According to r2SCAN, AcCu3Mn4O12 in No. 204 has a cell volume per atom of 10 Å³/atom.